Q: What does WC give for Al4NP2Sb (P-4m2) (+1.6% (110) biaxial strain) (remark: doubtful: the gap is so narrow that the bands may be crossed or inverted)?
A: The calculated direct gap E_g,dir is 0.118 eV.

Q: What does rVV10 give for BiAs3S6 (Pmc21)?
A: The E_form is -0.28 eV per atom.

Task: estimate the optPBE-vdW result for Mo2RuIr5Al4 (I4/mmm) (remark: doubtful).
Answer: energy of mixing ΔE_mix (reference states: MoIr3Al2 and MoRu3Al2, both in space group P4/mmm) -16.08 meV atom⁻¹

Task: estimate the HSE06 result for Al3GaPAs2Sb (P1).
Answer: Γ-point frequency of the computational cell's topmost phonon branch 401.7 cm⁻¹ and energy of mixing ΔE_mix (reference states: Ga4PAs2Sb and Al4PAs2Sb, both in space group I-4) 2.221 meV atom⁻¹